According to r²SCAN, GaP [P42/mnm] has a length of lattice vector a of 6.656 Å, a c-axis length of 3.857 Å, a D_calc of 3.915 g/cm^3, a mean nearest-neighbour (NN) spacing of 2.342 Å and a mean nearest-neighbour (NN) distance of gallium for a coordination number of 4 of 2.365 Å. In experiments on GaP (cubic -43m, F-43m), the density is 4130 kg/m³, or 4.13 g/cm³.
At the r²SCAN level, C replacing B (C_B) in RhIr4Y2B4 [Fmmm] (25% C doping) shows a length of lattice vector a of 5.454 Å, a b-axis lattice constant of 9.782 Å, a c-axis length of 11.21 Å, an average bond length at the dopant site (5 nearest neighbors) of 2.135 Å and a volume change per atom of -0.822 %.
According to r²SCAN, Ag3Ni2Y3 [P-62m] has a length of lattice vector a of 7.198 Å, a c-axis length of 3.617 Å, a D_calc of 7.240 g/cm^3, a mean nearest-neighbour (NN) spacing of 2.828 Å and a mean nearest-neighbour (NN) distance of nickel for a coordination number of 9 of 2.828 Å.
According to HSE06+D3, SnGeSe4 [C2/c] has a length of lattice vector a of 12.61 Å, a b-axis lattice constant of 7.410 Å, a c-axis length of 6.392 Å, a D_calc of 5.638 g/cm^3, a mean nearest-neighbour (NN) spacing of 2.576 Å and a β angle of the conventional unit cell of 90.14 deg.
At the r²SCAN level, BaMgLa2O5 [Immm] shows a length of lattice vector a of 3.889 Å, a b-axis lattice constant of 6.054 Å and a c-axis length of 11.90 Å.
According to r²SCAN, Cu5Ag4 [C2/m] has a length of lattice vector a of 9.613 Å, a b-axis lattice constant of 2.840 Å, a c-axis length of 9.971 Å, a D_calc of 9.788 g/cm^3, a mean nearest-neighbour (NN) spacing of 2.560 Å and a β angle of the conventional unit cell of 110.9 deg.
At the PBEsol level, a (11-20)-oriented slab of MgCN2 (thickness ≈ 8 Å) shows a length of lattice vector a of 5.077 Å, a b-axis lattice constant of 5.649 Å, a mean nearest-neighbour (NN) spacing of 1.448 Å and a thickness between the outermost atoms of 6.586 Å.
According to PBEsol, Cl substituting for O (next to 3 Co and 1 Cu) in Cu2CoCrO4 [C2/m] (1 in 16) has a length of lattice vector a of 4.944 Å, a b-axis lattice constant of 2.923 Å, a c-axis length of 11.53 Å, an average bond length at the dopant site (4 nearest neighbors) of 2.102 Å and a volume change per atom of 3.797 %.
According to r2SCAN+D3(BJ), Pt3Sn2SeS9 [Cm] has a length of lattice vector a of 21.66 Å, a b-axis lattice constant of 3.608 Å, a c-axis length of 8.368 Å, a D_calc of 6.338 g/cm^3, a mean nearest-neighbour (NN) spacing of 2.421 Å and a β angle of the conventional unit cell of 107.5 deg.
According to HSE06, Y2Se2Te [Immm] has a length of lattice vector a of 4.237 Å, a b-axis lattice constant of 5.637 Å, a c-axis length of 13.46 Å, a D_calc of 4.787 g/cm^3, a mean nearest-neighbour (NN) spacing of 2.890 Å and a shortest interatomic contact of 2.846 Å.
At the r²SCAN level, Pb replacing Ga (Pb_Ga) in rhombohedral GaLaO3 [R-3c] (sublattice concentration 1/8) shows a length of lattice vector a of 5.617 Å, a c-axis length of 13.54 Å, an average bond length at the dopant site (6 nearest neighbors) of 2.235 Å and a volume change per atom of 4.658 %.
At the r²SCAN level, Co substituting for Ir in Nb3Ir [Pm-3n] (1 in 8) shows a length of lattice vector a of 5.139 Å, an average bond length at the dopant site (12 nearest neighbors) of 2.853 Å and a volume change per atom of -0.589 %.
According to r²SCAN, Al3Ir2 [P-3m1] has a length of lattice vector a of 4.178 Å and a c-axis length of 5.122 Å.
At the PBEsol level, Sn5Se6 [C2/m] shows a length of lattice vector a of 7.102 Å, a b-axis lattice constant of 12.29 Å, a c-axis length of 7.142 Å, a D_calc of 6.018 g/cm^3, a mean nearest-neighbour (NN) spacing of 2.854 Å and a β angle of the conventional unit cell of 109.1 deg.
At the r²SCAN level, Zn substituting for B in K2LiBO3 [C2] (1 in 4) shows a length of lattice vector a of 8.716 Å, a b-axis lattice constant of 6.259 Å, a c-axis length of 7.468 Å, an average bond length at the dopant site (3 nearest neighbors) of 1.807 Å and a volume change per atom of 5.298 %.
At the PBEsol level, Ti2ZrN3 [P-3m1] shows a length of lattice vector a of 3.060 Å and a c-axis length of 14.99 Å.